Simulation summary

Formula & Symmetry & Functional & Remark & Result \\
\hline
Rb3UI2Cl6 & C2/m & r²SCAN+U & - & hole mass (along b) 2.4 m_e; hole mass (along c) 7.5 m_e \\
Zr6Pt7Ga16 & Fm-3m & DFT (r2SCAN) & - & electrons per atom (filled shells, Ga 4p) 2.2; band centre from the Fermi level (filled shells, Ga 4p) -4.39 eV \\
ScAlSn & Cmcm & DFT (r2SCAN) & - & nearest neighbours (Al–Sn) 2.88 Å; nearest neighbours (Sc–Sn) 2.92 Å \\
CaIrB & Cmce & DFT (r2SCAN) & - & electrons per atom (filled shells, Ir 5d) 8.1; band centre from the Fermi level (filled shells, Ir 5d) -3.01 eV; electrons per atom (filled shells, B 2p) 2.7; band centre from the Fermi level (filled shells, B 2p) -3.44 eV \\
BaYAgTeSe2 & Cmcm & r²SCAN+rVV10 & - & electron mass (along a) 0.37 m_e; electron mass (along c) 1.2 m_e; electron mass (along b) 1.8 m_e \\
MgMn3Ru3P4 & P-6m2 & r²SCAN + spin-orbit coupling & - & magnetic anisotropy constant -0.95 MJ/m³; magnetic anisotropy energy -0.29 meV per magnetic atom \\
KAg2AcI6 & R-3 & r²SCAN+rVV10 & - & volume 43.9 Å³/atom \\
VRuIrAl & F-43m & DFT (r2SCAN) & - & interband ε2 (3 eV) 26; interband ε2 (5 eV) 10 \\
C8H20ClLiO8 & C2/c & r²SCAN+rVV10 & - & quadrupole coupling size (Cl) 1.02 MHz; highest NQR line (Cl) 0.532 MHz \\
Pm3AgO6 & P-1 & DFT (r2SCAN) & - & nearest neighbours (Ag–O) 1.99 Å; nearest neighbours (Pm–O) 2.29 Å \\
BaCa2In6O12 & P-6 & DFT (r2SCAN) & - & bulk modulus 150 GPa \\
LiAg2YBr6 & R-3 & hybrid DFT (HSE06) & - & calculated band gap 4.23 eV \\
Ca2MgPt3Zn4 & P-4m2 & DFT (r2SCAN) & - & unscreened plasma energy of free electrons 4.27 eV; least unscreened plasma energy over polarisations 3.75 eV; lowest plasmon 11.45 eV; plasmonic quality −ε1/ε2 at 633 nm 0.57; sunlight absorbed by an opaque piece 32 %; daylight through a 10 nm film 30 % \\
Ag4Zn3 & I4/mmm & DFT (r2SCAN) & metallic, and in good metals electrons carry most of the heat & bulk over shear modulus 3.54; longitudinal sound speed 3.90 km/s; transverse sound speed 1.77 km/s; mean sound speed 1.99 km/s; Debye temperature 236 K; minimum lattice thermal conductivity 0.66 W/(m K) \\
SnTeS4 & C2/m & r²SCAN+rVV10 & - & nearest neighbours (Sn–S) 2.58 Å; nearest neighbours (Te–S) 2.67 Å \\
Cs2K5O2Br3 & I4/mmm & hybrid DFT (HSE06) & - & calculated least direct gap 2.41 eV; calculated band gap with spin-orbit coupling 2.41 eV \\